First-principles data

compound; space group; case; functional; remark; result; lab value
Hf2WPd; P4/mmm, tetragonal; ε_[110] = +1.5%, uniaxial; PET-OMat-S (machine-learned potential); -; "energy relative to the unstrained cell 2.001 meV/atom; uniaxial stress, positive in tension 2.379 GPa"; -
Cs2PdH4; P42/mnm; +1.2% uniaxial strain along [001]; DFT (r2SCAN); -; volume 24.6 Å³ per atom; -
PdSe2F; C222_1, orthorhombic; -; DFT (r2SCAN); without LO-TO splitting; top optical phonon 313 cm⁻¹; -
LaNiAl2; Cmcm; -; vdW-DF-C09; -; volume 19.4 Å³ per atom; -
InGaTlSb3; Cc, monoclinic; -; DFT (r2SCAN); without LO-TO splitting; top optical phonon 203 cm⁻¹; -
TiNiAgAl; F-43m, cubic; at a pressure of 8 GPa; BEEF-vdW; -; volume 14.2 Å³ per atom; -
La2PtAu; Amm2; -; DFT (r2SCAN); -; resistivity at 300 K 27.7 μΩ cm; -
BaLa2O2; I4/mmm, tetragonal; lattice fixed to that of BaY2O2; MACE-MPA-0 (machine-learned potential); -; lowest optical phonon at the zone centre (negative if imaginary) 33.85 cm⁻¹; -
Na2CdGeS4; I-42m, tetragonal; -; MACE-MPA-0 (machine-learned potential); -; "shear modulus (Hill average) 7.57 GPa; Young's modulus (Hill average) 21.14 GPa; elastic constant C11 43.67 GPa; elastic constant C12 28.45 GPa; elastic constant C13 15.93 GPa; elastic constant C33 106.9 GPa"; -
NbRuPt2; P4/mmm, tetragonal; -; SCAN; -; "density of states within about 0.2 eV of the Fermi level 0.553 states/eV per atom; mean Fermi velocity 4.380 10⁵ m/s"; -
ordered AgSn0.5Ge0.5Br3; R3, rhombohedral; -; DFT (PBEsol); -; "elastic constant C33 28.89 GPa; elastic constant C44 5.11 GPa; Poisson's ratio (Hill average) 0.406; longitudinal speed of sound in a polycrystal 2.061 km/s"; -
Mg3V2O8; Cmce, orthorhombic; +0.5% (001) biaxial strain; hybrid DFT (HSE06); -; "calculated smallest direct gap 5.093 eV; energy relative to the unstrained cell 0.380 meV/atom; mean in-plane stress, positive in tension 1.100 GPa"; unstrained Mg3V2O8 (Cmce): optical gap 3.85 eV (fundamental absorption boundary, optical absorption)